Formula  Space group  Functional  Remark  Result
Al3NiPdPtZr3  P-62c, no. 190  DFT (LDA)  doubtful: it includes the strain energy of another functional's geometry  E − E(P-6 ordering) -1.614 meV per atom
IrCoMo4WTa  Pmm2, no. 25  hybrid DFT (HSE06)  -  N(E) within ~0.2 eV of EF 0.648 states/eV per atom; spin polarization around the Fermi energy -7.52 %; largest on-site spin moment 2.237 μ_B
SnIn2GeO7  Cm, no. 8  mBJ  -  calculated Eg^dir 4.014 eV
Ag4HF3  Pm-3m  DFT-PBEsol  doubtful  ⟨ε∞⟩ 10.42; static refractive index n(0) averaged over directions 3.228
Ti2ZrHfO8  P422, no. 89  WC  doubtful: it includes the strain energy of another functional's geometry  ΔEf -3.5 eV/atom
Ag2BaGeSi  I4mm, no. 107  PET-OMat-S (machine-learned potential)  -  lowest zone-center optical phonon frequency (negative if imaginary) 60.19 cm^-1
NbSCl2  C2, no. 5  PET-OMAD-S+D3(BJ) (machine-learned potential)  -  lowest zone-center optical phonon frequency (negative if imaginary) 100.8 cm^-1
PdPt4Fe5  Pmmm, no. 47  DFT (r2SCAN)  doubtful: it includes the strain energy of another functional's geometry  ΔEf -0.3 eV/atom